DFT results

PBE gives Sr2MnAlO6 (space group P4/mmm) a calculated band gap E_g of 0.00 eV.